Simulation summary

* Co1 Fe3 Ni8 (Pmmm), (001) plane strained biaxially by -1.2%: MEAM (force field) cell volume per atom 11.1 Å3/atom